1. a shorted capacitor of polar (Pca21) HfO2 (001) between Hf-ended HfN(111) electrodes, 8 cation planes thick, rock-salt HfN strained to fit the film, abrupt single-domain model, polarization counted from cubic fluorite: TASK on r2SCAN+rVV10 geometries (remark: the same calculation in HSE06 missed its lab check; the electrode is strained by up to 5.8%) electron barrier (interface that the polarization points away from) 1.50 eV, electron barrier (interface that the polarization points toward) 2.24 eV, hole barrier (interface that the polarization points away from) 4.37 eV, hole barrier (interface that the polarization points toward) 3.64 eV
2. a shorted capacitor of polar (Pca21) Hf0.5Zr0.5O2 (001) between RuAl(110) electrodes, 8 cation planes thick, ordered alloy, CsCl-type RuAl strained to fit the film, abrupt single-domain model, polarization counted from cubic fluorite, with 1/2 F added for each outermost cation at its top interface, polarized toward the top interface: LDA on r2SCAN+rVV10 geometries (remark: the same calculation in HSE06 missed its lab check) electron barrier (interface that the polarization points away from) 1.37 eV, electron barrier (interface that the polarization points toward) 1.83 eV, hole barrier (interface that the polarization points away from) 2.62 eV, hole barrier (interface that the polarization points toward) 2.15 eV
3. shorted capacitor of wurtzite Al0.67Sc0.33N (0001) on Pt(111) and under Ti(0001), 8 cation planes thick, ordered alloy with zigzag chains of the rarer cation, fcc Pt and hcp Ti strained to fit the film, single domain, polarized away from the top interface: PBEsol with a finer k-mesh on r2SCAN+rVV10 geometries (remark: the same calculation in HSE06 missed its lab check; an electrode reconstructed; an interface reacted) electron barrier (interface that the polarization points away from) 0.87 eV, electron barrier (interface that the polarization points toward) 1.95 eV, hole barrier (interface that the polarization points away from) 2.14 eV, hole barrier (interface that the polarization points toward) 1.05 eV
4. a shorted capacitor of wurtzite Al0.86Sc0.14N (0001) between Mo-ended MoN(0001) electrodes, 8 cation planes thick, ordered alloy with zigzag chains of the rarer cation, NiAs-type MoN strained to fit the film, abrupt single-domain model: PBEsol on r2SCAN+rVV10 geometries (remark: the same calculation in HSE06 missed its lab check) electron barrier (interface that the polarization points away from) 1.23 eV, electron barrier (interface that the polarization points toward) 1.79 eV, hole barrier (interface that the polarization points away from) 2.18 eV, hole barrier (interface that the polarization points toward) 1.61 eV
5. a shorted capacitor of polar (Pca21) Hf0.5Zr0.5O2 (001) between Au(110) electrodes, 8 cation planes thick, ordered alloy, fcc Au strained to fit the film, abrupt single-domain model, polarization counted from cubic fluorite: PBEsol on r2SCAN+rVV10 geometries (remark: the same calculation in HSE06 missed its lab check; the electrode is strained by up to 6.0%; an electrode reconstructed) electron barrier (interface that the polarization points away from) 2.71 eV, electron barrier (interface that the polarization points toward) 2.78 eV, hole barrier (interface that the polarization points away from) 1.40 eV, hole barrier (interface that the polarization points toward) 1.33 eV
6. FE Hf0.5Zr0.5O2(111) (Pca2_1) between (111)-oriented platinum plates with no voltage across them, 6 cation planes thick, ordered alloy, fcc Pt strained to fit the film, abrupt single-domain model, polarization counted from cubic fluorite, with 1 O removed for each outermost cation at its top interface, polarized away from the top interface: PBEsol on r2SCAN+rVV10 geometries (remark: the same calculation in HSE06 missed its lab check) electron barrier (interface that the polarization points away from) 1.41 eV, electron barrier (interface that the polarization points toward) 2.08 eV, hole barrier (interface that the polarization points away from) 2.64 eV, hole barrier (interface that the polarization points toward) 1.98 eV
7. a shorted capacitor of polar (Pca21) Hf0.5Zr0.5O2 (001) between Ti-ended TiN(111) electrodes, 8 cation planes thick, ordered alloy, rock-salt TiN strained to fit the film, abrupt single-domain model, polarization counted from cubic fluorite, with Ti in place of all the outermost cations at its top interface, polarized away from the top interface: r2SCAN+rVV10 (remark: the same calculation in HSE06 missed its lab check; the film became distorted at an interface) electron barrier (interface that the polarization points toward) 0.43 eV
8. wurtzite Al0.67Sc0.33N(0001) capacitor with short-circuited Mo(110) electrodes, 8 cation planes thick, ordered alloy with zigzag chains of the rarer cation, bcc Mo strained to fit the film, abrupt single-domain model, with Al in place of the metal of the electrode's first plane at its top interface, polarized toward the top interface: PBEsol on r2SCAN+rVV10 geometries (remark: the same calculation in HSE06 missed its lab check; an electrode reconstructed) electron barrier (interface that the polarization points away from) 0.82 eV, electron barrier (interface that the polarization points toward) 1.09 eV, hole barrier (interface that the polarization points away from) 2.05 eV, hole barrier (interface that the polarization points toward) 1.78 eV
9. a shorted capacitor of polar (Pca21) Hf0.5Zr0.5O2 (111) between Ru(0001) electrodes, 6 cation planes thick, ordered alloy, hcp Ru strained to fit the film, single domain, polarization counted from cubic fluorite, with Ga in place of all the outermost cations and 1/2 O removed for each outermost cation at its top interface, polarized toward the top interface: PBEsol with a finer k-mesh on r2SCAN+rVV10 geometries (remark: the same calculation in HSE06 missed its lab check; an interface reacted) electron barrier (interface that the polarization points away from) 1.60 eV, electron barrier (interface that the polarization points toward) 2.38 eV, hole barrier (interface that the polarization points away from) 2.41 eV, hole barrier (interface that the polarization points toward) 1.63 eV
10. short-circuited HfN(111)/Zn0.67Mg0.33O(0001)/HfN(111) capacitor with a wurtzite film and N-terminated electrodes, 8-cation-layer film, minority cations ordered in zigzag chains, NaCl-type HfN electrodes strained to the film's lattice, monodomain, sharp interfaces: PBEsol on r2SCAN+rVV10 geometries (remark: the same calculation in HSE06 missed its lab check; an electrode reconstructed; a band edge is near the Fermi level in r2SCAN+rVV10, so carriers may spill into the film) electron barrier (interface that the polarization points away from) 0.45 eV, electron barrier (interface that the polarization points toward) -0.15 eV, hole barrier (interface that the polarization points away from) 1.19 eV, hole barrier (interface that the polarization points toward) 1.79 eV
11. short-circuited TiN(111)/ZrO2(001)/TiN(111) capacitor with a polar Pca2_1 film and Ti-terminated electrodes, 8 cation planes thick, rock-salt TiN strained to fit the film, abrupt single-domain model, polarization counted from cubic fluorite, with 1/2 O removed and 1/2 N added for each outermost cation at its top interface, polarized toward the top interface: LDA on r2SCAN+rVV10 geometries (remark: the same calculation in HSE06 missed its lab check; a band edge is near the Fermi level in r2SCAN+rVV10, so carriers may spill into the film; electrons in the film probably pin an interface's barrier) electron barrier (interface that the polarization points away from) 0.70 eV, electron barrier (interface that the polarization points toward) 0.20 eV, hole barrier (interface that the polarization points away from) 3.13 eV, hole barrier (interface that the polarization points toward) 3.63 eV
12. a shorted capacitor of wurtzite Al0.86B0.14N (0001) between Al(111) electrodes, 8 cation planes thick, ordered alloy with zigzag chains of the rarer cation, fcc Al strained to fit the film, abrupt single-domain model: PBEsol with a finer k-mesh on r2SCAN+rVV10 geometries (remark: the same calculation in HSE06 missed its lab check; the electrode is strained by up to 5.2%; an electrode reconstructed) electron barrier (interface that the polarization points away from) 2.23 eV, electron barrier (interface that the polarization points toward) 2.26 eV, hole barrier (interface that the polarization points away from) 2.24 eV, hole barrier (interface that the polarization points toward) 2.20 eV
13. orthorhombic (Pca2_1) HfO2(001) ferroelectric capacitor with W(110) electrodes at zero bias, 8 cation planes thick, bcc W strained to fit the film, abrupt single-domain model, polarization counted from cubic fluorite, with 1/2 O added for each outermost cation at its top interface, polarized away from the top interface: PBEsol on r2SCAN+rVV10 geometries (remark: the same calculation in HSE06 missed its lab check) electron barrier (interface that the polarization points away from) 1.72 eV, electron barrier (interface that the polarization points toward) 2.03 eV, hole barrier (interface that the polarization points away from) 2.68 eV, hole barrier (interface that the polarization points toward) 2.37 eV
14. wurtzite-type AlN(0001) layer contacted on both sides by grounded TiC(110) electrodes, single-domain model, film thickness of 8 cation planes, TiC (rock salt) epitaxially strained to the film: HSE06 band edges on the r2SCAN+rVV10 line-up (remark: this method missed its lab check; an electrode reconstructed; an interface reacted) electron barrier (interface that the polarization points away from) 2.74 eV, electron barrier (interface that the polarization points toward) 2.32 eV, hole barrier (interface that the polarization points away from) 2.92 eV, hole barrier (interface that the polarization points toward) 3.34 eV
15. (100)-oriented t-ZrO2 (P42/nmc) between two ruthenium (0001) electrodes shorted together, 8 cation planes thick, clamped to the polar phase's lattice, pseudocubic indices, fourfold axis in the plane along the polar phase's long axis, hcp Ru strained to fit the film, abrupt single-domain model: PBEsol on r2SCAN+rVV10 geometries (remark: the same calculation in HSE06 missed its lab check; the electrode is strained by up to 5.5%; the film's middle turned polar) electron barrier (mean of both interfaces) 1.27 eV, hole barrier (mean of both interfaces) 2.56 eV
16. short-circuited RuO2(100)/Hf0.5Zr0.5O2(001)/RuO2(100) capacitor with a polar Pca2_1 film and O-terminated electrodes, 8 cation planes thick, ordered alloy, rutile RuO2 strained to fit the film, abrupt single-domain model, polarization counted from cubic fluorite, with 1 O removed for each outermost cation at its top interface, polarized away from the top interface: RPBE on r2SCAN+rVV10 geometries (remark: the same calculation in HSE06 missed its lab check; an electrode reconstructed; sensitive to spin) electron barrier (interface that the polarization points away from) 1.98 eV, electron barrier (interface that the polarization points toward) 1.59 eV, hole barrier (interface that the polarization points away from) 2.17 eV, hole barrier (interface that the polarization points toward) 2.55 eV
17. wurtzite Al0.67Sc0.33N(0001) capacitor with short-circuited Pt(111) electrodes, 8 cation planes thick, ordered alloy with zigzag chains of the rarer cation, fcc Pt strained to fit the film, abrupt single-domain model, with Sc in place of all the outermost cations at its top interface, polarized toward the top interface: r2SCAN+rVV10 (remark: the same calculation in HSE06 missed its lab check) electron barrier (interface that the polarization points away from) 1.96 eV, electron barrier (interface that the polarization points toward) 3.07 eV, hole barrier (interface that the polarization points away from) 1.45 eV, hole barrier (interface that the polarization points toward) 0.34 eV
18. short-circuited TiN(111)/HfO2(001)/TiN(111) capacitor with a polar Pca2_1 film and Ti-terminated electrodes, 8 cation planes thick, rock-salt TiN strained to fit the film, abrupt single-domain model, polarization counted from cubic fluorite, with 1 O added for each outermost cation at its top interface, polarized away from the top interface: HSE06 band edges on the r2SCAN+rVV10 line-up (remark: this method missed its lab check) electron barrier (interface that the polarization points away from) 1.97 eV, electron barrier (interface that the polarization points toward) 1.73 eV, hole barrier (interface that the polarization points away from) 4.16 eV, hole barrier (interface that the polarization points toward) 4.40 eV
19. short-circuited IrAl(001)/Ga0.67Sc0.33N(0001)/IrAl(001) capacitor with a wurtzite film and Ir-terminated electrodes, 8 cation layers thick, ordered alloy with zigzag minority-cation chains, CsCl-type IrAl strained to match the film, abrupt interfaces, single domain: PBEsol on r2SCAN+rVV10 geometries (remark: the same calculation in HSE06 missed its lab check) electron barrier (interface that the polarization points away from) 1.80 eV, electron barrier (interface that the polarization points toward) 1.62 eV, hole barrier (interface that the polarization points away from) 1.24 eV, hole barrier (interface that the polarization points toward) 1.42 eV
20. short-circuited Co(0001)/wurtzite Al0.75Y0.25N(0001)/Co(0001) capacitor, hcp cobalt contacts strained to fit a film 8 cation layers thick, ordered alloy with the less common cation in zigzag chains, sharp interfaces, single polarization domain: HSE06 band edges on the r2SCAN+rVV10 line-up (remark: this method missed its lab check) electron barrier (interface that the polarization points away from) 1.52 eV, electron barrier (interface that the polarization points toward) 1.81 eV, hole barrier (interface that the polarization points away from) 2.52 eV, hole barrier (interface that the polarization points toward) 2.22 eV
21. a shorted capacitor of wurtzite Al0.67Sc0.33N (0001) on Mo(110) and under Ru(0001), 8 cation planes thick, ordered alloy with zigzag chains of the rarer cation, bcc Mo and hcp Ru strained to fit the film, abrupt single-domain model, polarized toward the top interface: PBEsol on r2SCAN+rVV10 geometries (remark: the same calculation in HSE06 missed its lab check) electron barrier (interface that the polarization points away from) 0.84 eV, electron barrier (interface that the polarization points toward) 1.34 eV, hole barrier (interface that the polarization points away from) 2.03 eV, hole barrier (interface that the polarization points toward) 1.53 eV
22. short-circuited SrMoO3(001)/wurtzite GaN(0001)/SrMoO3(001) capacitor with MoO2-terminated electrodes, t = 8 cation planes, SrMoO3 (Pm-3m perovskite) strained to film, abrupt, single-domain: HSE06 band edges on the r2SCAN+rVV10 line-up (remark: this method missed its lab check; a band edge is near the Fermi level in r2SCAN+rVV10, so carriers may spill into the film; in GaN, electron barriers came out too high and hole barriers too low) electron barrier (interface that the polarization points away from) 1.86 eV, electron barrier (interface that the polarization points toward) 0.65 eV, hole barrier (interface that the polarization points away from) 1.42 eV, hole barrier (interface that the polarization points toward) 2.62 eV
23. short-circuited NbN(111)/Al0.86Sc0.14N(0001)/NbN(111) capacitor with a wurtzite film and Nb-terminated electrodes, 8-cation-layer film, minority cations ordered in zigzag chains, NaCl-type NbN electrodes strained to the film's lattice, monodomain, sharp interfaces: LDA on r2SCAN+rVV10 geometries (remark: the same calculation in HSE06 missed its lab check) electron barrier (interface that the polarization points away from) 0.85 eV, electron barrier (interface that the polarization points toward) 1.74 eV, hole barrier (interface that the polarization points away from) 2.55 eV, hole barrier (interface that the polarization points toward) 1.66 eV
24. short-circuited TaN(111)/Hf0.5Zr0.5O2(001)/TaN(111) capacitor with a polar Pca2_1 film and Ta-terminated electrodes, 8 cation planes thick, ordered alloy, rock-salt TaN strained to fit the film, abrupt single-domain model, polarization counted from cubic fluorite, with 1 O added for each outermost cation at its top interface, polarized toward the top interface: r2SCAN+rVV10 (remark: the same calculation in HSE06 missed its lab check; an electrode reconstructed) electron barrier (interface that the polarization points away from) 1.02 eV, electron barrier (interface that the polarization points toward) 0.70 eV, hole barrier (interface that the polarization points away from) 3.60 eV, hole barrier (interface that the polarization points toward) 3.93 eV